Calculated properties

| crystal | symmetry | system | method | result |
|---|---|---|---|---|
| lead metasilicate | R-3, no. 148 | - | HSE06+D3 | HSE06 maximum zone-center phonon frequency without the non-analytical term correction 824 cm⁻¹; strongest IR line intensity normalized to the sum of all IR intensities, calculated with HSE06 50 %; IR intensity of the strongest mode (HSE06) 2454 km/mol per formula unit; summed intensity of all IR-active modes per unit volume with the HSE06 hybrid functional 72.86 km/mol per Å³; ν (strongest IR line, HSE06) 595 cm⁻¹ |
| Al2Si2O7 | C2/c | - | Boltzmann equation in r2SCAN | fraction of the phonon thermal conductivity carried by interband tunneling at room temperature (r2SCAN BTE) 2.49 %; κL anisotropy (max/min) at room temperature from the r²SCAN phonon BTE 1.20; lattice thermal conductivity along the least conductive direction at room temperature (BTE, r2SCAN) 20.09 W/m·K; average relative linewidth ⟨Γ/ω⟩ at room temperature from the r2SCAN phonon Boltzmann equation 0.74 %; r2SCAN BTE lattice thermal conductivity at room temperature, averaged over x, y and z 21.81 W/m·K |
| WTiB | Cmcm, no. 63 | (101) face | r²SCAN | WF 4.66 eV |
| Fe2ThSiC | Cmcm, no. 63 | - | r²SCAN | magnetic moment per atom 0.00 μ_B/atom |
| pyrochlore Y2Ge2O7 | Fd-3m | - | r2SCAN with independent particles and HSE06's gap | Abbe no. 49.9; difference in optical absorption threshold between polarizations 0.00 eV; IPA optical dielectric constant 3.80; photovoltaic efficiency limit for an absorber thickness of 500 nm 0.0 %; α(589 nm) 0.00 per μm |
| Lu3LaS6 | P2_1/m, no. 11 | - | r²SCAN | magnetic moment per atom 0.00 μ_B/atom |
| ZnSnN2 | P3m1 | temperature: 300, mass of: Sn, mass: 178.5 | Boltzmann equation in r2SCAN, with Sn's mass set to 178.5 | share of κ_lat due to interband phonon tunnelling at room temperature (r2SCAN, Boltzmann equation, mass substitution on one element) 3.47 %; four-phonon scattering fraction for heat-carrying modes at room temperature from the Boltzmann transport equation with r2SCAN and an altered atomic mass for one element 11.3 %; phonon mean free path at 50% cumulative lattice thermal conductivity at room temperature (BTE, r2SCAN, one element's mass changed) 48.0 nm; κph,a (300 K, r2SCAN BTE, modified mass for one atomic species) 7.50 W/m·K; b-axis lattice thermal conductivity at room temperature (BTE, r2SCAN) with the atomic mass of one element changed 7.50 W/m·K; lattice thermal conductivity along the c axis at room temperature (BTE, r2SCAN, one element's mass modified) 8.08 W/m·K |
| KSbB2O6 | Cc, no. 9 | - | HSE | magnetic moment per atom 0.00 μ_B/atom |
| NiTm2BaO5 | Pnma, no. 62 | - | r²SCAN | rigidity modulus 80 GPa; Young's modulus E 203 GPa |
| Mg4NiIn | P4/mmm | - | r²SCAN | ΔEf -0.06 eV/atom |
| Tl3AsSe4 | Pnma, no. 62 | - | Boltzmann equation in r2SCAN | average relative linewidth ⟨Γ/ω⟩ at room temperature from the r2SCAN phonon Boltzmann equation 9.00 % |
| NaGdSe2 | R-3m | - | r²SCAN | ΔEf -1.96 eV/atom |